Calculated properties

short-circuited CoSi2(001)/HfO2(001)/CoSi2(001) capacitor with a ferroelectric Pca2_1 film and Co-terminated electrodes, 8 cation planes thick, fluorite-type CoSi2 strained to fit the film, abrupt single-domain model, polarization counted from cubic fluorite, polarized from bottom to top, with one O moved from the film's outermost layer into the electrode at the bottom interface, one per 52 Å², neutral cell by r2SCAN+rVV10 (remark: not checked against measurements; the electrode is strained by up to 5.6%) → optimised nearest-neighbour separation of the displaced oxygen from cobalt 1.82 angstrom